DFT results

r²SCAN run on magnesium sulphide (R3m) finished: electron DOS mass mde = 0.28 m0, conduction-band effective DOS at 300 K = 3.7e+18 per cm³, energy of the next conduction band above the lowest one = 0.56 eV, hole effective mass mp* = 2.4 m0, valence band DOS mass = 3.5 m0, valence-band effective DOS at 300 K = 1.6e+20 per cm³